Calculated properties

rev-vdW-DF2 predicts that C(ads) on Mo3Si(110) (Si termination, CO precoverage 3.0 nm⁻²) (1.35 nm² of surface per periodic cell) has a shortest C–Mo bond length between adsorbate and surface of 2.02 Å and a shortest C–Si bond length between adsorbate and surface of 2.10 Å.